- Pt₁₀InSn in C2/m, monoclinic: LDA (remark: doubtful: it includes the strain energy of another functional's geometry) E_mix (ref. Pt₅In and Pt₅Sn, both C2/m) -3.034 meV per atom